Relaxed structures from a DFT study of these cases:
- an O vacancy with added 2 H near the interface of amorphous La2O3 on amorphous HfO2
- an O vacancy near the interface of amorphous La2O3 on amorphous HfO2

They can include metastable forms and reference structures, such as a clean host or a free molecule. Learned potentials proposed many of the starting structures, and made any amorphous part.

A periodic cell (H2Hf40La36O133, charge -1, net moment 1 μB), relaxed in r2SCAN:
211
Lattice="11 0 0 0 11 0 0 0 24.8596" pbc="T T T"
La 1.943 9.271 0.02
O 4.436 6.205 0.306
Hf 9.623 7.17 0.295
O 8.25 2.236 0.373
La 1.151 4.827 0.418
O 0.533 7.494 0.799
La 7.619 10.63 0.916
O 0.681 10.891 0.876
La 4.428 1.995 1.105
La 7.509 4.432 1.399
O 8.853 8.584 1.426
O 0.275 3.023 1.535
O 5.896 8.62 1.576
O 9.491 5.652 1.655
O 2.863 8.637 2.002
O 6.019 0.638 2.316
O 4.287 3.767 2.524
La 4.015 6.09 2.785
O 1.539 5.652 2.942
La 0.746 0.808 2.962
O 6.397 5.865 3
O 3.23 0.876 3.202
La 0.804 7.902 3.206
La 4.544 9.825 3.173
O 9.415 0.245 3.374
La 7.74 7.792 3.369
O 8.062 3.522 3.489
La 10.529 4.239 3.595
La 7.522 1.276 4.081
O 9.797 7.76 4.406
O 1.034 9.958 4.397
O 0.98 2.622 4.507
O 6.708 9.548 4.508
La 3.444 2.843 4.554
O 3.931 8.18 4.849
La 6.516 4.655 5.044
O 4.138 5.11 5.018
O 5.778 2.459 5.518
La 9.844 10.037 5.625
O 7.334 6.691 5.728
O 10.002 4.331 5.84
La 2.627 10.478 6.129
O 8.557 0.946 6.229
La 5.751 8.348 6.414
O 0.692 7.455 6.515
La 2.748 6.435 6.574
La 9.585 6.489 6.637
O 2.773 1.862 6.67
La 0.445 2.586 6.877
O 5.035 10.514 7.029
O 0.55 10.761 7.11
La 6.621 1.188 7.473
O 9.099 8.782 7.554
O 1.708 4.479 7.668
O 3.022 8.682 7.657
O 4.456 5.603 8.022
La 3.855 3.333 8.288
La 0.603 8.787 8.495
O 6.511 3.062 8.868
O 5.856 8.186 8.85
O 9.63 6.051 9.005
O 0.578 2.214 9.24
La 4.285 9.872 9.278
O 7.383 0.124 9.513
O 4.294 1.219 9.53
La 8.001 8.833 9.624
La 7.849 4.771 9.905
La 0.663 4.901 9.92
O 1.901 7.012 9.95
O 2.051 10.202 9.965
La 4.254 6.495 10.095
La 9.694 0.941 10.18
O 10.206 9.548 10.332
O 2.987 3.958 10.408
O 9.516 3.417 10.527
La 2.108 1.333 10.734
H 6.973 6.867 10.92
La 6.044 1.725 11.088
O 6.03 3.989 11.529
O 4.008 8.511 11.569
La 1.424 8.737 11.72
O 8.272 1.332 12.079
O 0.068 1.219 12.152
O 8.365 5.282 12.346
O 10.885 7.061 12.325
O 7.673 9.589 12.264
O 3.852 1.59 12.358
O 1.01 4.609 12.443
O 4.508 5.849 12.48
La 3.263 3.862 12.814
La 9.716 3.294 12.861
La 8.73 7.668 12.944
Hf 6.504 5.141 13.108
O 2.068 10.664 13.184
Hf 4.31 7.678 13.369
Hf 8.041 0.03 13.545
O 6.031 0.799 13.613
H 7.266 3.242 13.633
O 2.295 7.436 13.598
O 6.357 7.203 13.696
Hf 0.787 6.12 13.825
Hf 3.873 0.343 14.007
O 9.846 9.833 14.012
Hf 0.413 0.501 14.062
O 4.458 9.424 14.449
O 9.579 1.466 14.466
O 1.292 2.227 14.625
O 5.333 4.255 14.568
O 10.636 4.535 14.755
O 2.432 4.978 14.905
O 7.803 5.688 14.966
O 10.268 7.194 14.963
O 4.157 1.987 15.079
Hf 6.245 2.334 15.075
O 4.535 6.992 15.48
O 7.658 8.957 15.459
O 7.528 0.703 15.656
Hf 6.63 7.129 15.816
O 2.747 10.872 15.883
Hf 1.151 3.654 16
Hf 9.731 8.925 15.998
O 8.081 3.212 16.063
O 10.976 10.88 16.051
Hf 4.144 4.892 16.173
Hf 9.416 5.439 16.154
Hf 3.96 9.131 16.449
O 5.18 0.055 16.482
Hf 9.321 1.395 16.572
O 5.499 2.913 16.949
O 2.939 3.408 16.909
O 0.424 5.653 16.888
O 8.65 7.172 17.02
Hf 6.869 10.237 17.066
Hf 3.748 1.484 17.21
O 10.707 2.817 17.185
O 2.272 8.333 17.17
O 5.94 5.532 17.272
O 5.762 8.448 17.265
O 8.886 10.444 17.42
Hf 1.398 10.315 17.536
O 10.873 8.757 17.645
O 3.349 6.024 17.655
Hf 7.182 3.603 17.886
O 8.778 4.88 18.041
O 1.818 1.35 18.06
O 3.515 10.335 18.244
O 8.111 1.808 18.25
Hf 1.408 6.668 18.289
O 1.41 4.522 19.026
Hf 4.848 6.268 18.991
O 6.24 10.367 18.987
O 4.569 1.692 19.175
Hf 0.553 2.62 19.226
Hf 8.876 6.532 19.195
O 8.472 8.505 19.178
Hf 9.954 9.976 19.268
O 1.058 10.054 19.534
O 10.258 1.004 19.632
O 6.856 6.52 19.704
O 10.839 6.974 19.663
O 7.01 3.36 19.862
O 4.442 4.582 19.874
Hf 4.45 10.794 19.965
O 2.715 6.687 20.08
O 4.801 7.993 20.075
Hf 6.72 8.691 20.159
O 9.906 3.384 20.315
Hf 8.471 1.81 20.419
Hf 5.238 2.847 20.81
Hf 2.419 4.712 20.818
O 8.373 10.675 20.759
O 1.723 2.637 20.87
O 3.16 9.697 21.218
O 9.06 5.906 21.293
O 10.329 9.147 21.253
O 5.724 9.986 21.423
O 0.645 5.255 21.521
Hf 1.2 9.979 21.474
O 4.112 1.095 21.678
O 6.688 1.679 21.69
Hf 3.614 7.694 21.828
O 7.557 7.984 21.824
Hf 10.81 7.069 21.931
O 3.707 3.534 22.063
Hf 10.107 4.083 22.265
O 6.097 4.279 22.271
O 9.096 2.217 22.432
O 1.533 8.162 22.429
Hf 7.333 5.974 22.461
Hf 8.56 9.614 22.525
O 2.984 5.898 22.585
O 1.089 0.481 22.712
O 5.368 6.734 22.689
Hf 2.45 2.069 22.86
Hf 4.99 10.76 23.131
O 0.641 3.177 23.371
O 8.372 4.427 23.402
O 9.708 8.14 23.363
Hf 7.245 2.602 23.483
Hf 4.476 4.821 23.604
O 10.585 5.795 23.667
O 4.114 8.866 23.662
O 6.697 9.485 23.847
O 9.061 10.803 23.959
O 3.354 0.622 24.149
O 6.047 1.019 24.245
O 7.419 6.663 24.432
O 3.054 3.481 24.455
La 10.46 1.507 24.568
Hf 5.692 7.804 24.633
O 5.844 3.664 24.714

A periodic cell (H2Hf40La36O133, charge +2), relaxed in r2SCAN:
211
Lattice="11 0 0 0 11 0 0 0 24.8596" pbc="T T T"
La 1.961 9.285 0.016
O 4.451 6.196 0.308
Hf 9.668 7.173 0.293
O 8.268 2.212 0.363
La 1.198 4.834 0.408
O 0.573 7.494 0.793
La 7.635 10.619 0.887
O 0.712 10.903 0.885
La 4.485 1.992 1.113
La 7.569 4.408 1.391
O 8.898 8.607 1.398
O 0.303 3.034 1.54
O 5.94 8.615 1.557
O 9.502 5.702 1.693
O 2.905 8.656 1.995
O 6.085 0.627 2.323
O 4.437 3.751 2.574
La 4.096 6.043 2.771
O 1.623 5.64 2.907
La 0.847 0.805 2.973
O 6.476 5.864 3.001
La 4.59 9.83 3.136
O 3.315 0.895 3.182
La 0.906 7.895 3.212
La 7.851 7.764 3.319
O 9.544 0.232 3.465
O 8.15 3.501 3.489
La 10.615 4.226 3.585
La 7.621 1.256 4.078
O 9.885 7.783 4.412
O 1.173 9.962 4.428
O 1.097 2.626 4.52
O 6.761 9.512 4.5
La 3.553 2.815 4.578
O 3.983 8.26 4.911
La 6.612 4.621 5.018
O 4.236 5.119 5.065
O 5.876 2.409 5.55
La 9.974 10.034 5.624
O 7.434 6.653 5.731
O 10.127 4.309 5.854
La 2.735 10.414 6.174
O 8.632 0.894 6.253
La 5.86 8.339 6.291
O 0.831 7.45 6.511
La 2.848 6.38 6.608
La 9.688 6.475 6.603
O 2.894 1.814 6.702
La 0.543 2.57 6.858
O 0.691 10.745 7.131
O 5.168 10.365 7.183
La 6.703 1.096 7.474
O 9.242 8.761 7.622
O 1.834 4.446 7.699
O 3.175 8.522 7.822
O 4.635 5.576 8.199
La 3.94 3.257 8.33
La 0.717 8.765 8.5
H 5.668 6.861 8.59
O 6.516 2.921 8.924
O 9.559 5.964 8.941
O 6.081 7.668 9.012
O 0.503 2.246 9.287
La 4.377 9.737 9.395
O 7.456 10.984 9.533
O 4.288 1.11 9.581
La 8.24 8.799 9.655
La 7.687 4.786 9.78
La 0.475 4.79 9.921
O 1.643 6.968 10.02
O 2.156 10.127 9.997
La 9.653 1.013 10.23
La 3.796 6.283 10.243
O 10.289 9.619 10.357
O 2.957 3.935 10.46
O 9.394 3.513 10.63
La 2.111 1.27 10.72
La 6.031 1.696 11.134
O 5.986 3.958 11.531
O 3.95 8.408 11.55
La 1.291 8.799 11.792
O 7.861 5.925 11.858
O 8.27 1.374 12.147
O 0.058 1.266 12.231
O 7.712 9.643 12.329
O 3.825 1.55 12.365
O 10.774 7.086 12.393
O 0.951 4.629 12.455
O 4.428 5.804 12.541
La 9.769 3.248 12.93
La 3.157 3.766 12.92
Hf 6.412 5.194 13.054
La 8.667 7.742 13.133
O 2.034 10.691 13.22
Hf 4.229 7.678 13.39
Hf 8.051 0.088 13.627
O 6.034 0.855 13.643
H 7.3 3.381 13.622
O 2.216 7.487 13.618
O 6.244 7.25 13.731
Hf 0.733 6.156 13.85
Hf 3.866 0.35 14.037
O 9.881 9.893 14.145
Hf 0.425 0.539 14.181
O 4.419 9.426 14.433
O 9.582 1.506 14.558
O 1.292 2.309 14.613
O 5.308 4.293 14.587
O 10.592 4.573 14.76
O 7.853 5.788 14.831
O 2.399 5.022 14.919
O 10.279 7.238 15.048
O 4.123 2.024 15.069
Hf 6.232 2.411 15.077
O 4.464 7.039 15.519
O 7.637 8.98 15.462
O 7.506 0.782 15.696
Hf 6.585 7.144 15.818
O 2.679 10.855 15.883
Hf 1.121 3.713 16.024
O 8.041 3.335 16.092
Hf 9.7 8.939 16.076
O 10.969 0.026 16.223
Hf 4.113 4.909 16.172
Hf 9.363 5.42 16.175
O 5.11 0.055 16.434
Hf 3.938 9.097 16.431
Hf 9.277 1.451 16.722
O 5.442 2.961 16.934
O 2.91 3.44 16.914
O 0.379 5.669 16.904
O 8.606 7.17 17.034
Hf 6.815 10.281 17.054
Hf 3.741 1.523 17.209
O 10.658 2.93 17.177
O 5.923 5.559 17.245
O 2.23 8.371 17.208
O 5.742 8.47 17.25
O 8.813 10.434 17.442
Hf 1.431 10.338 17.561
O 3.331 6.04 17.661
O 10.838 8.915 17.741
Hf 7.094 3.682 17.909
O 1.821 1.384 18.026
O 8.758 4.881 18.083
O 7.867 1.819 18.221
O 3.49 10.347 18.242
Hf 1.406 6.61 18.321
O 1.411 4.516 19.015
Hf 4.814 6.254 19.007
O 6.232 10.346 18.988
O 10.093 1.062 19.078
O 4.581 1.7 19.161
Hf 0.57 2.639 19.192
Hf 8.866 6.521 19.224
O 8.457 8.505 19.214
Hf 9.836 10.017 19.324
O 0.915 10.335 19.559
O 6.827 6.508 19.671
O 10.841 6.965 19.658
O 7.023 3.427 19.897
O 4.43 4.551 19.86
Hf 4.454 10.802 19.959
O 2.71 6.647 20.096
O 4.764 7.968 20.079
Hf 6.669 8.641 20.151
O 9.942 3.301 20.32
Hf 8.431 1.867 20.357
Hf 5.236 2.845 20.818
Hf 2.419 4.683 20.847
O 8.471 10.77 20.769
O 1.72 2.612 20.855
O 3.134 9.664 21.137
O 10.335 9.135 21.227
O 9.057 5.871 21.285
O 5.731 9.973 21.407
O 0.632 5.229 21.5
Hf 1.212 9.974 21.472
O 4.114 1.073 21.669
O 6.694 1.671 21.653
Hf 3.601 7.67 21.848
O 7.557 7.967 21.797
Hf 10.818 7.049 21.929
O 3.713 3.512 22.074
Hf 10.117 4.059 22.286
O 6.107 4.261 22.283
O 9.086 2.216 22.41
O 1.53 8.15 22.425
Hf 7.342 5.96 22.479
Hf 8.558 9.602 22.526
O 2.976 5.869 22.597
O 1.103 0.443 22.724
O 5.369 6.713 22.684
Hf 2.465 2.047 22.875
Hf 5.009 10.755 23.125
O 9.696 8.12 23.338
O 0.661 3.156 23.367
O 8.39 4.419 23.426
Hf 7.264 2.591 23.469
Hf 4.497 4.801 23.619
O 4.122 8.862 23.633
O 10.605 5.785 23.662
O 6.717 9.478 23.821
O 9.1 10.78 23.941
O 3.379 0.613 24.146
O 6.071 1.012 24.228
O 7.428 6.662 24.43
O 3.079 3.463 24.472
La 10.476 1.499 24.592
Hf 5.704 7.793 24.624
O 5.871 3.66 24.721

A periodic cell (H2Hf40La36O133, charge +1, net moment 1 μB), relaxed in r2SCAN:
211
Lattice="11 0 0 0 11 0 0 0 24.8596" pbc="T T T"
La 1.953 9.256 0.018
O 4.453 6.191 0.304
Hf 9.654 7.151 0.295
O 8.278 2.217 0.371
La 1.217 4.832 0.405
O 0.558 7.477 0.802
La 7.652 10.611 0.91
O 0.711 10.887 0.857
La 4.472 1.98 1.111
O 8.88 8.585 1.385
O 0.345 3.009 1.506
La 7.54 4.393 1.451
O 5.928 8.608 1.554
O 9.489 5.668 1.677
O 2.889 8.64 1.989
O 6.072 0.626 2.301
O 4.42 3.743 2.558
La 4.103 6.036 2.791
O 1.632 5.613 2.865
La 0.826 0.774 2.96
O 6.463 5.851 3.013
La 4.575 9.823 3.13
O 3.303 0.884 3.153
La 0.905 7.868 3.23
La 7.83 7.758 3.338
O 9.499 0.204 3.387
O 8.154 3.515 3.553
La 10.645 4.212 3.558
La 7.598 1.252 4.072
O 9.884 7.787 4.4
O 1.167 9.944 4.42
O 1.081 2.552 4.507
O 6.712 9.528 4.466
La 3.541 2.798 4.569
O 3.964 8.229 4.884
La 6.598 4.622 5.112
O 4.198 5.093 5.073
O 5.839 2.393 5.535
La 9.961 10.012 5.612
O 7.406 6.742 5.651
O 10.403 4.447 5.785
O 8.603 0.84 6.19
La 2.709 10.44 6.181
La 5.83 8.374 6.283
O 0.789 7.441 6.539
La 2.808 6.369 6.613
La 9.622 6.448 6.634
O 2.864 1.84 6.712
La 0.53 2.618 6.869
O 0.674 10.725 7.131
O 5.157 10.412 7.175
La 6.727 1.141 7.481
O 9.208 8.778 7.595
O 1.821 4.468 7.77
O 3.158 8.54 7.789
O 4.615 5.583 8.183
La 3.918 3.249 8.355
La 0.691 8.746 8.497
H 5.66 6.869 8.558
O 6.385 2.87 9.03
O 9.579 6.136 9.034
O 6.055 7.687 8.978
O 0.522 2.235 9.307
La 4.361 9.745 9.375
O 7.461 10.977 9.523
O 4.227 1.087 9.605
La 8.251 8.746 9.635
La 7.698 4.745 9.714
La 0.473 4.833 9.932
O 1.671 6.983 10.039
O 2.137 10.109 10
La 9.637 1.008 10.201
La 3.824 6.293 10.237
O 10.272 9.621 10.362
O 2.971 3.962 10.488
O 9.4 3.538 10.633
La 2.09 1.253 10.735
La 6.012 1.675 11.127
O 5.977 3.935 11.572
O 3.965 8.423 11.555
O 7.808 5.983 11.808
La 1.294 8.791 11.785
O 8.269 1.377 12.144
O 0.046 1.256 12.245
O 7.695 9.649 12.35
O 3.813 1.55 12.383
O 10.775 7.076 12.393
O 0.955 4.625 12.462
O 4.443 5.819 12.541
La 9.779 3.24 12.919
La 3.182 3.779 12.901
Hf 6.426 5.201 13.038
La 8.664 7.747 13.117
O 2.033 10.681 13.233
Hf 4.236 7.688 13.389
Hf 8.046 0.098 13.627
H 7.322 3.397 13.636
O 2.223 7.481 13.615
O 6.034 0.863 13.66
O 6.247 7.265 13.746
Hf 0.738 6.152 13.849
Hf 3.864 0.358 14.047
Hf 0.42 0.532 14.177
O 9.88 9.895 14.151
O 4.42 9.433 14.442
O 9.582 1.51 14.568
O 1.3 2.297 14.619
O 5.32 4.308 14.596
O 10.598 4.567 14.762
O 7.868 5.798 14.819
O 2.405 5.021 14.921
O 10.285 7.239 15.047
O 4.133 2.029 15.083
Hf 6.239 2.426 15.077
O 4.464 7.044 15.526
O 7.64 8.983 15.474
O 7.506 0.792 15.708
Hf 6.59 7.144 15.816
O 2.687 10.86 15.895
Hf 1.13 3.705 16.016
O 8.051 3.349 16.097
Hf 9.701 8.934 16.073
O 10.975 0.031 16.228
Hf 4.115 4.912 16.169
Hf 9.367 5.415 16.171
O 5.114 0.049 16.447
Hf 3.947 9.096 16.437
Hf 9.286 1.45 16.719
O 5.454 2.96 16.941
O 2.915 3.441 16.919
O 0.382 5.67 16.904
O 8.612 7.167 17.033
Hf 6.823 10.281 17.056
Hf 3.75 1.524 17.214
O 10.668 2.929 17.18
O 5.93 5.56 17.246
O 2.233 8.371 17.207
O 5.749 8.467 17.256
O 8.82 10.44 17.447
Hf 1.437 10.338 17.561
O 3.337 6.042 17.663
O 10.84 8.917 17.738
Hf 7.103 3.684 17.915
O 1.829 1.382 18.034
O 8.768 4.883 18.086
O 7.886 1.827 18.228
Hf 1.411 6.607 18.319
O 3.494 10.342 18.252
O 1.418 4.52 19.014
Hf 4.822 6.256 19.005
O 6.241 10.348 18.991
O 10.107 1.06 19.095
O 4.591 1.699 19.164
Hf 0.576 2.642 19.19
Hf 8.875 6.524 19.221
O 8.461 8.507 19.21
Hf 9.843 10.016 19.328
O 0.924 10.323 19.56
O 6.835 6.508 19.671
O 10.848 6.97 19.654
O 7.034 3.431 19.903
O 4.441 4.552 19.857
Hf 4.463 10.802 19.962
O 2.72 6.647 20.096
O 4.772 7.971 20.079
Hf 6.677 8.642 20.153
O 9.949 3.304 20.318
Hf 8.441 1.866 20.365
O 1.731 2.614 20.847
Hf 5.248 2.845 20.822
Hf 2.427 4.685 20.846
O 8.475 10.766 20.773
O 3.143 9.665 21.143
O 10.34 9.134 21.231
O 9.064 5.876 21.279
O 5.739 9.973 21.41
O 0.639 5.231 21.492
Hf 1.218 9.969 21.472
O 4.126 1.074 21.669
O 6.706 1.675 21.657
Hf 3.61 7.667 21.849
O 7.563 7.965 21.795
Hf 10.819 7.049 21.931
O 3.72 3.512 22.068
Hf 10.127 4.059 22.283
O 6.109 4.261 22.283
O 9.1 2.213 22.412
O 1.536 8.145 22.423
Hf 7.346 5.957 22.473
Hf 8.559 9.6 22.536
O 2.981 5.867 22.599
O 1.104 0.449 22.706
O 5.372 6.711 22.675
Hf 2.472 2.046 22.868
Hf 5.015 10.75 23.13
O 9.701 8.118 23.343
O 0.673 3.156 23.353
O 8.397 4.419 23.408
Hf 7.275 2.591 23.484
Hf 4.506 4.797 23.622
O 4.126 8.856 23.634
O 10.611 5.782 23.652
O 6.722 9.473 23.824
O 9.095 10.785 23.944
O 3.378 0.607 24.135
O 6.077 1.01 24.226
O 7.427 6.654 24.42
O 3.089 3.457 24.459
La 10.487 1.5 24.585
Hf 5.708 7.789 24.625
O 5.88 3.658 24.723

A periodic cell (H2Hf40La36O133, charge +1, net moment 1 μB), relaxed in r2SCAN:
211
Lattice="11 0 0 0 11 0 0 0 24.8596" pbc="T T T"
La 1.93 9.276 0.016
O 4.454 6.192 0.307
Hf 9.652 7.167 0.304
O 8.258 2.222 0.363
La 1.188 4.836 0.427
O 0.55 7.49 0.824
La 7.634 10.631 0.907
O 0.7 10.916 0.871
La 4.465 1.999 1.11
La 7.523 4.414 1.41
O 8.862 8.601 1.391
O 0.285 3.037 1.534
O 5.916 8.611 1.562
O 9.476 5.682 1.685
O 2.886 8.662 1.978
O 6.06 0.64 2.315
O 4.44 3.766 2.554
La 4.091 6.071 2.779
O 1.619 5.62 2.896
La 0.802 0.823 2.96
O 6.464 5.881 3.018
La 4.562 9.844 3.12
O 3.281 0.914 3.174
La 7.83 7.783 3.338
La 0.925 7.887 3.26
O 9.48 0.251 3.411
O 8.112 3.512 3.497
La 10.571 4.24 3.589
La 7.572 1.269 4.091
O 9.877 7.777 4.401
O 1.124 9.98 4.401
O 1.048 2.64 4.507
O 6.726 9.54 4.48
La 3.517 2.851 4.558
O 3.923 8.244 4.84
O 4.219 5.135 5.044
La 6.598 4.652 5.055
O 5.841 2.457 5.554
La 9.947 10.052 5.617
O 7.408 6.709 5.738
O 10.06 4.327 5.843
La 2.713 10.467 6.14
O 8.607 0.916 6.247
La 5.794 8.376 6.27
O 0.813 7.449 6.493
La 2.839 6.393 6.618
La 9.665 6.493 6.627
O 2.847 1.852 6.665
La 0.505 2.584 6.857
O 5.093 10.479 7.078
O 0.667 10.765 7.111
La 6.681 1.149 7.491
O 9.304 8.778 7.574
O 1.763 4.46 7.68
O 3.189 8.589 7.747
O 4.535 5.565 8.139
La 3.907 3.277 8.302
La 0.716 8.778 8.479
O 6.504 2.997 8.935
O 9.561 6.046 8.999
O 0.573 2.239 9.262
La 4.372 9.811 9.328
O 7.44 0.08 9.541
O 4.292 1.137 9.548
La 8.213 8.836 9.597
La 0.559 4.83 9.917
La 7.741 4.829 9.91
O 1.767 6.977 9.99
O 2.169 10.139 9.976
La 9.674 1.024 10.204
La 4.001 6.28 10.22
O 10.292 9.613 10.323
O 2.979 3.957 10.442
O 9.459 3.455 10.549
O 6.669 7.072 10.638
La 2.107 1.276 10.723
La 6.039 1.711 11.111
H 6.299 7.646 11.325
O 5.964 3.974 11.557
O 4.041 8.424 11.568
La 1.36 8.757 11.745
O 8.261 1.345 12.126
O 0.058 1.255 12.198
O 8.263 5.339 12.319
O 7.705 9.575 12.317
O 3.833 1.536 12.356
O 10.828 7.088 12.364
O 0.969 4.628 12.452
O 4.412 5.783 12.584
La 9.662 3.32 12.889
La 3.174 3.77 12.892
Hf 6.434 5.111 13.132
La 8.698 7.647 13.051
O 2.03 10.661 13.215
Hf 4.246 7.648 13.404
Hf 8.042 0.041 13.589
O 6.02 0.788 13.637
O 2.237 7.478 13.623
H 7.237 3.244 13.656
O 6.302 7.185 13.684
Hf 0.755 6.136 13.838
Hf 3.854 0.317 14.015
Hf 0.388 0.541 14.113
O 9.858 9.868 14.117
O 9.575 1.505 14.532
O 4.442 9.405 14.458
O 1.324 2.261 14.609
O 5.309 4.231 14.607
O 10.605 4.556 14.759
O 2.412 4.999 14.92
O 7.803 5.725 14.977
O 10.259 7.212 15.01
O 4.122 1.97 15.079
Hf 6.222 2.32 15.096
O 4.51 7.011 15.514
O 7.642 8.942 15.477
O 7.523 0.713 15.676
Hf 6.601 7.129 15.83
O 2.719 10.825 15.904
Hf 1.128 3.672 15.988
Hf 9.707 8.93 16.049
O 8.038 3.247 16.097
Hf 4.123 4.872 16.191
Hf 9.401 5.426 16.191
O 10.978 10.999 16.184
O 5.148 0.053 16.482
Hf 3.96 9.092 16.452
Hf 9.278 1.437 16.677
O 5.429 2.944 16.947
O 2.903 3.415 16.919
O 0.409 5.669 16.896
O 8.667 7.176 17.064
Hf 6.84 10.251 17.08
Hf 3.738 1.497 17.215
O 10.664 2.913 17.169
O 2.247 8.355 17.204
O 5.923 5.536 17.276
O 5.755 8.447 17.287
O 8.839 10.426 17.44
Hf 1.431 10.321 17.541
O 3.341 6.028 17.661
O 10.848 8.902 17.721
Hf 7.103 3.652 17.893
O 1.812 1.359 18.027
O 8.755 4.871 18.076
O 7.886 1.787 18.222
Hf 1.415 6.608 18.32
O 3.493 10.332 18.257
O 1.41 4.516 19.021
Hf 4.823 6.245 19.011
O 6.243 10.341 19.011
O 10.114 1.045 19.131
O 4.573 1.688 19.171
Hf 0.567 2.634 19.186
Hf 8.87 6.519 19.215
O 8.451 8.503 19.221
Hf 9.846 10.001 19.323
O 0.927 10.289 19.547
O 6.835 6.501 19.698
O 10.84 6.965 19.654
O 7.019 3.405 19.883
O 4.425 4.546 19.866
Hf 4.459 10.793 19.967
O 2.713 6.645 20.097
O 4.767 7.964 20.084
Hf 6.672 8.635 20.169
O 9.938 3.305 20.313
Hf 8.436 1.852 20.356
O 1.718 2.609 20.849
Hf 5.236 2.837 20.817
Hf 2.416 4.681 20.846
O 8.468 10.754 20.775
O 3.137 9.662 21.148
O 10.334 9.13 21.233
O 9.061 5.874 21.289
O 5.727 9.963 21.424
O 0.632 5.232 21.504
Hf 1.212 9.968 21.467
O 4.114 1.068 21.676
O 6.695 1.666 21.655
Hf 3.602 7.668 21.849
O 7.565 7.966 21.814
Hf 10.811 7.049 21.936
O 3.708 3.506 22.074
Hf 10.113 4.061 22.278
O 6.1 4.26 22.274
O 9.088 2.214 22.408
O 1.529 8.146 22.424
Hf 7.337 5.956 22.47
Hf 8.56 9.604 22.538
O 2.973 5.868 22.598
O 1.095 0.443 22.71
O 5.365 6.714 22.68
Hf 2.456 2.046 22.872
Hf 5 10.751 23.136
O 0.658 3.157 23.36
O 8.384 4.416 23.411
O 9.712 8.136 23.357
Hf 7.259 2.59 23.47
Hf 4.489 4.801 23.617
O 4.113 8.858 23.643
O 10.598 5.789 23.665
O 6.713 9.48 23.833
O 9.085 10.792 23.95
O 3.365 0.613 24.146
O 6.062 1.013 24.231
O 7.422 6.656 24.423
O 3.069 3.467 24.47
La 10.464 1.513 24.585
Hf 5.703 7.795 24.625
O 5.862 3.657 24.711
